r²SCAN-D4/SMD//B3LYP-D4 with 12 explicit outer waters predicts that the loss of H⁺ from [Pd(C₃H₄N₂)(H₂O)₃]²⁺ to form [Pd(C₃H₄N₂)(OH)(H₂O)₂]⁺ in aqueous solution (ligand, in any protonation state: pyrazole) (remark: the same calculation in ωB97M-V/SMD missed its lab check; the method's mean absolute error on like measurements is 2.6 log units) has a −log Ka at 25 °C of 0.3.